Computed values

Task: estimate the HSE06 on r²SCAN geometries result for a Zn atom (neighbours O at 1.87, 1.91 and 1.92 Å; H at 1.76 Å; nearest metal Zn at 2.81 Å; 1.76 Å from the defect) at interstitial H (charge 0; as H on metal; nearest metals Zn at 1.7 Å, Zn at 1.8 Å, Ga at 2.6 Å, Ga at 3.3 Å and Zn at 3.3 Å) in low-density non-crystalline InGaZnO4 (mass density 5.53 g/cm³) (remark: a learned potential made the glass; the isotropic part lacks core polarization; this form is never the stable one in HSE06).
Answer: contact hyperfine coupling to the Zn-67 nucleus -40.8 MHz, ⁶⁷Zn hyperfine coupling Axx (smallest-magnitude principal value) -27.1 MHz, intermediate-magnitude principal value of the ⁶⁷Zn hyperfine tensor -42.3 MHz and principal ⁶⁷Zn hyperfine coupling constant of largest magnitude -53.1 MHz